Calculated properties

MACE-MPA-0 (machine-learned potential) run on CdZr3N (No. 63) finished: bulk modulus B = 129 GPa
DFT (r2SCAN) run on Sc4SnAsTe2 (No. 10) finished: bulk modulus B = 70 GPa
DFT (r2SCAN) run on Sr2ZrO2Se2 (No. 139) finished: bulk modulus B = 77 GPa
DFT-PBEsol run on Pd3Se4 (No. 227), on the lattice of Mn3Se4 finished: bulk modulus B = 119 GPa
PET-OMat-S (machine-learned potential) run on Ni3PdPt4Pb4 (No. 107) finished: bulk modulus B = 108 GPa
PET-MAD-S 1.6 (machine-learned potential) run on Ta5Ag3 (No. 35) finished: bulk modulus B = 143 GPa
DFT (r2SCAN) run on Rb2AgAuH6 (No. 139) finished: bulk modulus B = 16 GPa
PET-OMAD-S (machine-learned potential) run on GaAl5SbAs5 (No. 25) finished: bulk modulus B = 63 GPa
PET-OMAD-S (machine-learned potential) run on SnSi3CGe3 (No. 156) finished: bulk modulus B = 85 GPa
DFT-PBEsol run on Cs2Ca2PAs (No. 99), on the lattice of Cs2Sr2PAs finished: bulk modulus B = 13 GPa
hybrid DFT (HSE06) run on Nb3W2 (No. 139) finished: bulk modulus B = 233 GPa
SevenNet-l3i5 (machine-learned potential) run on IrTi7 (No. 139) (remark: doubtful: it relaxed to a cell whose proportions differ from the given one's by over 8%) finished: bulk modulus B = 88 GPa